DFT results

Task: estimate the HSE result for tetragonal CuGa3Sb2Te2 (P-4m2).
Answer: formation energy -0.33 eV/atom

Task: estimate the r2SCAN+rVV10 result for rhombohedral Rb3YBr6 (R-3).
Answer: formation energy -2.26 eV/atom

Q: What does HSE give for tetragonal Mg3Pt2Au (P4/mmm)?
A: The formation energy is -0.84 eV/atom.

Q: What does AM05 give for rhombohedral HgCd3S2Se2 (R3m) (remark: doubtful: it includes the strain energy of another functional's geometry)?
A: The formation energy is -0.33 eV/atom.

Q: What does r2SCAN+rVV10 give for hexagonal ZrCuIn (P6_3/mmc)?
A: The formation energy is -0.30 eV/atom.

Task: estimate the MS2 result for cubic Y3InO (Pm-3m) (remark: doubtful: it includes the strain energy of another functional's geometry).
Answer: formation energy -1.52 eV/atom

Task: estimate the optPBE-vdW result for Pt4NbW3 (I4/mmm).
Answer: formation energy -0.29 eV/atom

Task: estimate the MS-B86bl result for orthorhombic HfWB2 (Amm2).
Answer: formation energy -0.66 eV/atom

Task: estimate the r²SCAN result for Na2Al2SSe3 (C2).
Answer: formation energy -1.28 eV/atom

Q: What does WC give for tetragonal Ag2CdI4 (P-42m)?
A: The formation energy is -0.51 eV/atom.

Task: estimate the HSE result for hexagonal TaNb5N6 (P-6).
Answer: formation energy -1.29 eV/atom

Task: estimate the GGA-PBEsol result for trigonal CaCu2Te2 (P-3m1).
Answer: formation energy -0.61 eV/atom

Task: estimate the rSCAN result for tetragonal BaRhAl6 (P4/mmm).
Answer: formation energy -0.46 eV/atom

Task: estimate the r²SCAN result for LiHS (Ama2).
Answer: formation energy -0.88 eV/atom
In experiments on LiHS (phase not stated), the formation enthalpy is -254.4 kJ/mol.

Task: estimate the GGA-PBEsol result for Li2AcAlSe3S (Cm).
Answer: formation energy -1.45 eV/atom

Q: What does GAM give for rhombohedral Ba3Y4O9 (R3) (remark: doubtful: it includes the strain energy of another functional's geometry)?
A: The formation energy is -2.81 eV/atom.

Task: estimate the HSE result for ZrVMo (Imma) (remark: doubtful: it includes the strain energy of another functional's geometry).
Answer: formation energy -0.09 eV/atom

Task: estimate the r2SCAN+D3(BJ) result for monoclinic Fr2Ga2Sb2O (C2/m).
Answer: formation energy -0.83 eV/atom

Q: What does GGA-PBEsol give for tetragonal Sr2AuSb (P4/mmm)?
A: The formation energy is -0.83 eV/atom.

Q: What does HSE give for hexagonal TiS (P6_3/mmc)?
A: The formation energy is -1.55 eV/atom.
In experiments on it, the formation enthalpy is -65 kcal/mol (298 K).

Task: estimate the vdW-DF-cx result for Zr2Te (P-3m1).
Answer: formation energy -0.46 eV/atom

Q: What does HSE give for hexagonal TiAgZn (P-6m2)?
A: The formation energy is 0.01 eV/atom.

Task: estimate the TM result for tetragonal In4NP2Sb (P-4m2).
Answer: formation energy 0.05 eV/atom

Q: What does MS2 give for InAlPAs (R3m) (remark: doubtful: it includes the strain energy of another functional's geometry)?
A: The formation energy is -0.44 eV/atom.